Calculated properties

When cubic Na$_{3}$Sb (under uniaxial strain of -0.5% in the [001] direction) is calculated with HSE06, the density is 3.061 g/cm³, the mean distance to the nearest neighbour is 3.227 Å, the shortest distance from Sb to its first shell of neighbours is 3.227 Å, the longest distance from Sb to its first shell of neighbours is 3.227 Å and the mean transverse strain is 0.232 %. In the lab, unstrained Na3Sb (hexagonal, P63/mmc) shows a density of 2.67 g/cm³ (calculated density).

We ran r²SCAN on Bi$_{3}$Co$_{5}$Mn$_{3}$Ru (Imm2, orthorhombic) and found that its density is 11.19 g/cm³, its mean distance to the nearest neighbour is 2.643 Å, its lattice constant a is 4.355 Å, its lattice constant b is 13.09 Å, its lattice constant c is 6.179 Å and its mean distance from Ru to its 8 nearest neighbours is 2.706 Å.

We ran r²SCAN on BeHPSr (P3m1, trigonal) and found that its density is 3.487 g/cm³, its mean distance to the nearest neighbour is 1.886 Å, its lattice constant a is 3.897 Å, its lattice constant c is 4.656 Å and its mean distance from the Sr site to its 3 nearest neighbours is 2.331 Å.

When triclinic ordered AgGaSe0.5S0.5Te (P1) is calculated with HSE06, the density is 5.561 g/cm³, the mean distance to the nearest neighbour is 2.472 Å, the lattice constant a is 6.115 Å, the lattice constant b is 6.172 Å, the lattice constant c is 7.047 Å and the mean distance from the Ga site to its 4 nearest neighbours is 2.501 Å.

We ran r²SCAN on AgLaPt$_{2}$Zn (F222, orthorhombic) and found that its density is 11.59 g/cm³, its mean distance to the nearest neighbour is 2.776 Å, its mean distance from Zn to its 8 nearest neighbours is 2.763 Å and its mean distance from Ag to its 8 nearest neighbours is 2.763 Å.

When L12 NbZn$_{3}$ is calculated with r²SCAN, the density is 8.082 g/cm³, the mean distance to the nearest neighbour is 2.759 Å, the lattice constant a is 3.902 Å and the mean distance from the Zn site to its 12 nearest neighbours is 2.759 Å. Measurements on it find a = 3.932 Å (Cu3Au type).

When Cs$_{2}$O$_{6}$TeTi (Fm$\bar{3}$m, cubic) is calculated with r²SCAN, the density is 6.569 g/cm³, the mean distance to the nearest neighbour is 2.184 Å, the lattice constant a is 8.159 Å and the mean distance from the Cs site to its 12 nearest neighbours is 2.885 Å.

When SbSe$_{3}$Te$_{2}$ (Pm, monoclinic) is calculated with r²SCAN, the density is 5.919 g/cm³, the mean distance to the nearest neighbour is 2.765 Å, the lattice constant a is 5.718 Å, the lattice constant b is 4.033 Å, the lattice constant c is 7.490 Å and the β of the conventional cell is 94.21 °.

We ran r²SCAN on ordered Sn$_{0.125}$Si$_{0.875}$ (R3m, rhombohedral) and found that its density is 3.003 g/cm³, its mean distance to the nearest neighbour is 2.378 Å, its lattice constant a is 3.944 Å, its lattice constant c is 38.81 Å and its mean distance from the Sn site to its 4 nearest neighbours is 2.524 Å.

We ran r²SCAN on Mo$_{5}$Nb$_{2}$Ta$_{4}$W (I4/mmm, tetragonal) and found that its density is 13.06 g/cm³, its mean distance to the nearest neighbour is 2.784 Å, its lattice constant a is 4.554 Å, its lattice constant c is 19.29 Å, its mean distance from Mo to its 8 nearest neighbours is 2.787 Å and its mean distance from W to its 8 nearest neighbours is 2.789 Å.

We ran r²SCAN on NbNS (P21/c) and found that its density is 5.497 g/cm³, its mean distance to the nearest neighbour is 2.217 Å, its lattice constant a is 5.894 Å, its lattice constant b is 5.307 Å, its lattice constant c is 5.491 Å and its β of the conventional cell is 102.1 °.

We ran r²SCAN on MnPZn (P4/nmm, tetragonal) and found that its density is 6.208 g/cm³, its mean distance to the nearest neighbour is 2.374 Å, its lattice constant a is 3.741 Å, its lattice constant c is 5.782 Å and its mean distance from the Zn site to its 9 nearest neighbours is 2.639 Å.

We ran r²SCAN on SbSiTi (P4/nmm, tetragonal) and found that its density is 6.105 g/cm³, its mean distance to the nearest neighbour is 2.685 Å, its lattice constant a is 3.623 Å, its lattice constant c is 8.195 Å and its mean distance from the Ti site to its 9 nearest neighbours is 2.784 Å.

When Cs3NaS (Pm-3m) is calculated with HSE06, the density is 2.339 g/cm³, the mean distance to the nearest neighbour is 3.711 Å, the lattice constant a is 6.855 Å and the mean distance from the S site to its 6 nearest neighbours is 3.427 Å.

When AlMg$_{2}$Pd$_{2}$ (Immm, orthorhombic) is calculated with r²SCAN, the density is 5.528 g/cm³, the mean distance to the nearest neighbour is 2.587 Å, the lattice constant a is 4.018 Å, the lattice constant b is 5.542 Å, the lattice constant c is 7.782 Å and the mean distance from the Al site to its 4 nearest neighbours is 2.463 Å.

When CuLi$_{2}$Sb (F$\bar{4}$3m, cubic) is calculated with GGA-PBEsol, the density is 5.406 g/cm³, the mean distance to the nearest neighbour is 2.709 Å, the lattice constant a is 6.255 Å and the mean distance from the Cu site to its 8 nearest neighbours is 2.709 Å.

We ran HSE06 on CsRbBr4 (C2/m) and found that its density is 3.259 g/cm³, its mean distance to the nearest neighbour is 2.964 Å, its lattice constant a is 19.76 Å, its lattice constant b is 6.699 Å, its lattice constant c is 9.190 Å and its β of the conventional cell is 115.7 °.

We ran GGA-PBEsol on Heusler Fe$_{2}$MnSi (under uniaxial strain of +1.5% in the [001] direction) and found that its density is 7.685 g/cm³, its mean distance to the nearest neighbour is 2.391 Å, its shortest distance from Si to its first shell of neighbours is 2.391 Å, its longest distance from Si to its first shell of neighbours is 2.391 Å and its mean transverse strain is -0.706 %.

When TaRuSb (F-43m) (+1.2% uniaxial strain along [001]) is calculated with r²SCAN, the density is 11.44 g/cm³, the mean distance to the nearest neighbour is 2.670 Å, the shortest distance from Ta to its first shell of neighbours is 2.670 Å, the longest distance from Ta to its first shell of neighbours is 2.670 Å and the mean transverse strain is -0.386 %.

When B$_{4}$In$_{2}$N$_{3}$P$_{3}$ (C222, orthorhombic) is calculated with r²SCAN, the density is 4.786 g/cm³, the mean distance to the nearest neighbour is 1.813 Å, the lattice constant a is 4.544 Å, the lattice constant b is 15.01 Å, the lattice constant c is 4.150 Å and the mean distance from the In site to its 2 nearest neighbours is 2.440 Å.

We ran r²SCAN on ordered GaP$_{0.5}$Sb$_{0.5}$ (I$\bar{4}$2d, tetragonal) and found that its density is 5.027 g/cm³, its mean distance to the nearest neighbour is 2.446 Å, its lattice constant a is 5.795 Å, its lattice constant c is 11.49 Å and its mean distance from the Ga site to its 4 nearest neighbours is 2.509 Å.

When SSe$_{5}$Ti$_{2}$Zr (Cm, monoclinic) is calculated with r2SCAN+D3(BJ), the density is 4.988 g/cm³, the mean distance to the nearest neighbour is 2.514 Å, the lattice constant a is 6.255 Å, the lattice constant b is 10.81 Å, the lattice constant c is 6.046 Å and the β of the conventional cell is 90.48 °.

When As$_{2}$Ga$_{3}$Sb (P3m1, trigonal) is calculated with r²SCAN, the density is 5.373 g/cm³, the mean distance to the nearest neighbour is 2.483 Å, the lattice constant a is 4.121 Å, the lattice constant c is 10.10 Å and the mean distance from the Ga site to its 4 nearest neighbours is 2.525 Å.

We ran r²SCAN on F$_{2}$HK (R$\bar{3}$m, rhombohedral) and found that its density is 1.906 g/cm³, its mean distance to the nearest neighbour is 1.516 Å, its lattice constant a is 4.057 Å, its lattice constant c is 14.32 Å and its mean distance from the F site to its first shell of neighbours is 1.136 Å. Experimentally, F2HK (α, I4/mcm) has a density of 2.37 g/cm³ (relative density).